First-principles data

Crystal & Case & Functional & Remark & log10 of the reaction rate per free site (s⁻¹) from the gas at 1 Torr and 25 °C & log10 of the reaction rate per free site (s⁻¹) from the gas at 1 Torr and 250 °C & log10 of the reaction rate per free site (s⁻¹) from the gas at 1 Torr and 600 °C & log10 of the first-order rate constant in s⁻¹ for reaction of the adsorbed reactant at 25 °C & log10 of the first-order rate constant in s⁻¹ for reaction of the adsorbed reactant at 250 °C & log10 of the first-order rate constant in s⁻¹ for reaction of the adsorbed reactant at 600 °C \\
\hline
F-terminated Si(111) with one F per top-layer Si atom & etch step (*Si)3Si• + IF5(g) → (*Si)3SiF + IF4(g) (the dangling bond taking F from IF5), A = 1.15 nm² per surface cell & transition-state theory on HSE06-D3(BJ)//r2SCAN+rVV10 with a CCSD(T) cluster correction & this method missed its lab check on barriers; semilocal DFT tends to lower or remove radicals' barriers & 0.3 & 1.0 & 1.6 & 6.6 & 9.3 & 10.8 \\